Computed values

amorphous HfO2 with 6.7 OH per nm², carrying the product of O-H* + Ru(dmpd)2 → O-Ru(dmpd)* + Hdmpd, H2 adsorbed, 1.19 nm² cell / optB88-vdW//r2SCAN+rVV10 (remark: not checked against measurements; one patch of a glass that a learned potential made; the precursor's own reaction is doubtful) / adsorption energy for molecular (undissociated) adsorption, negative if favorable: -0.29 eV
bare (0001) face of ruthenium, reaction [C3H5O]* + HfCl4 → Cl* + [C3H5O]HfCl3* at a full inhibitor layer of acetone (bound by acetone → C3H5O* + ½ H2; 4.4 per nm²), 1.57 nm² supercell / r2SCAN+rVV10 (remark: not checked against measurements; from a constrained structure, not a true saddle; the top may be a constrained point on the way into the layer) / E_TS relative to the separated reactants: -0.15 eV
O-terminated TiN(111) with 1 ML O on the sites of the next N layer and H on 1/3 of the O atoms, reaction O-H* + Hf(MeCp)2Me(OMe) → O-Hf(MeCp)2(OMe)* + CH4 (Hf(MeCp)2Me(OMe) = methoxo(methyl)bis(methylcyclopentadienyl)hafnium), cell footprint 1.62 nm², gas pressure set to 10 Pa / transition-state theory on r2SCAN+rVV10 (remark: this method missed its lab check on sticking probabilities; a lower path may exist) / log10(net TOF / s⁻¹) at 150 °C, without competing reactions: -0.3 / log10(net TOF / s⁻¹) at 250 °C, without competing reactions: -0.9 / log10(net TOF / s⁻¹) at 350 °C, without competing reactions: -1.4 / log10(net TOF / s⁻¹) at 450 °C, without competing reactions: -1.6
bare Cu(111), reaction [C6H6N]* + Ta(NtBu)(NMe2)3 → NMe2* + [C6H6N]Ta(NtBu)(NMe2)2 (Ta(NtBu)(NMe2)3 = (tert-butylimido)tris(dimethylamido)tantalum) at a full inhibitor layer of aniline (bound by aniline → C6H6N* + ½ H2; 5.4 per nm²), less one molecule per cell,, 1.48 nm² cell, gas at 10 Pa / transition-state theory on r2SCAN+rVV10 (remark: not checked against measurements; a surface atom is drawn up, over an unknown barrier; no saddle was found; the products lie above the transition state; with estimated vibrations) / log10(net TOF / s⁻¹) at 150 °C, without competing reactions: -23.9 / log10(net TOF / s⁻¹) at 250 °C, without competing reactions: -18.9 / log10(net TOF / s⁻¹) at 350 °C, without competing reactions: -15.5
amorphous Si3N4 with 4.3 NH2 and 4.3 NH per nm², reaction C4H7O2* + H2O → nPrCOOH + OH* at a full inhibitor layer of butanoic acid (bound by nPrCOOH + NH2* → C4H7O2* + NH3; 4.3 per nm²), 1.16 nm² cell, gas at 10 Pa / transition-state theory on HSE06-D3(BJ)//r2SCAN+rVV10 (remark: r2SCAN+rVV10 missed its lab check on layers' densities and losses; a higher saddle may lie on the way; a lower path may exist; an unconfirmed saddle; its edge-sharing tetrahedra may be unusually reactive; one patch of a glass that a learned potential made; the loss may only thin the layer; the slab has a lower form; with estimated vibrations) / log10(net TOF / s⁻¹) at 150 °C, without competing reactions: -1.9 / log10(net TOF / s⁻¹) at 250 °C, without competing reactions: -0.9 / log10(net TOF / s⁻¹) at 350 °C, without competing reactions: -0.3 / log10(net TOF / s⁻¹) at 450 °C, without competing reactions: 0.3
bare W(110), reaction AlEt3 → C6H14Al* + H* (by C-H scission; AlEt3 = triethylaluminium) at a full inhibitor layer of butanethiol (bound by BuSH → C4H9S* + ½ H2; 6.1 per nm²), 1.48 nm² cell, gas at 10 Pa / transition-state theory on rev-vdW-DF2//r2SCAN+rVV10 (remark: not checked against measurements; from a constrained structure, not a true saddle; with estimated vibrations) / E_a(from adsorbed state, 250 °C) in the Arrhenius rate law: 3.78 eV / log10 k_fwd (k_fwd in s⁻¹, adsorbed reactant) at 250 °C: -26.3 / log10 γ (γ = reaction probability per collision) at 250 °C: -40.4
bare (110) face of molybdenum, reaction MoF6 → MoF4* + F* + F* at a full inhibitor layer of aniline (bound by aniline → C6H6N* + ½ H2; 2.6 per nm²), less one molecule per cell,, cell footprint 1.54 nm², gas pressure set to 10 Pa / transition-state theory on rev-vdW-DF2//r2SCAN+rVV10 (remark: not checked against measurements; from a constrained structure, not a true saddle; with estimated vibrations) / log10 of the reverse rate constant in s⁻¹ at 400 °C: 13.1 / log10 γ (γ = reaction probability per collision) at 400 °C: 0.0
amorphous SiO2 with 4.1 OH per nm², bis(hexafluoroacetylacetonato)copper adsorbed on a full inhibitor layer of (dimethylamino)trimethylsilane (bound by SiMe3(NMe2) + H* → SiC3H9* + C2H7N; 2.8 per nm²), less one molecule per cell,, 1.45 nm² cell, gas at 10 Pa / transition-state theory on r2SCAN+rVV10 (remark: not checked against measurements; one patch of a glass that a learned potential made; the slab has a lower form; with estimated vibrations) / log10 of the equilibrium site occupancy (fraction of sites) by the intact molecule at 250 °C, neglecting reactions: -5.9
Si(100)-(2×1), with one NH2 and one H on each dimer, and every NH2 on the same side of the row, reaction Si-H* + RuO4 → Si-(RuO4·H)*, 1.18 nm² cell, gas at 10 Pa / transition-state theory on rev-vdW-DF2//r2SCAN+rVV10 (remark: this method missed its lab check on sticking probabilities; a lower path may exist; a lower, reacted state exists; an electron probably moves on adsorption) / E_a(from adsorbed state, 250 °C) in the Arrhenius rate law: 0.06 eV / log10 k_fwd (k_fwd in s⁻¹, adsorbed reactant) at 250 °C: 11.4
non-crystalline Al₂O₃ with 7.2 surface OH groups per square nanometer, reaction O-[C8H11O2Si]* + MoCl5 → O-MoCl4* + [C8H11O2Si]Cl at a full inhibitor layer of trimethoxy(phenyl)silane (bound by SiPh(OMe)3 + H* → SiC8H11O2* + CH4O; 1.8 per nm²), less one molecule per cell,, cell footprint 1.11 nm², gas pressure set to 10 Pa / transition-state theory on optB88-vdW//r2SCAN+rVV10 (remark: not checked against measurements; an unconfirmed saddle; one patch of a glass that a learned potential made; the slab has a lower form; with estimated vibrations) / log10 k_fwd (k_fwd in s⁻¹, adsorbed reactant) at 400 °C: 3.5
clean c-TaN(100), distorted, reaction Ta(NMe2)5 → Ta(NMe2)4* + NMe2* (Ta(NMe2)5 = pentakis(dimethylamido)tantalum) at a full inhibitor layer of acetic acid (bound by AcOH → C2H3O2* + ½ H2; 5.2 per nm²), less one molecule per cell,, cell footprint 1.54 nm², gas pressure set to 10 Pa / transition-state theory on optB88-vdW//r2SCAN+rVV10 (remark: not checked against measurements; a product has no bond to the surface, and might desorb; from a constrained structure, not a true saddle; its electronic state is in doubt; the ideal slab's distortion is peculiar to this cell; the product can fall back, so it assumes a further step that takes 1 s; with estimated vibrations) / log10(net TOF / s⁻¹) at 150 °C, without competing reactions: -12.3 / log10(net TOF / s⁻¹) at 250 °C, without competing reactions: -11.0 / log10(net TOF / s⁻¹) at 350 °C, without competing reactions: -10.5
amorphous MoO3 with 4.1 OH per nm² (a model of molybdenum's native oxide), carrying the product of O-H* + Mo(NMe2)4 → O-Mo(NMe2)3* + HNMe2, reaction Mo(NMe2)3* + H2 → MoH(NMe2)2* + HNMe2, 1.46 nm² cell / HSE06-D3(BJ)//r2SCAN+rVV10 (remark: not checked against measurements; a spin crossing wasn't calculated; includes a rearrangement of the surface; its electronic state is in doubt; one patch of a glass that a learned potential made; the precursor's own reaction is doubtful) / activation barrier from the adsorbed state: 0.98 eV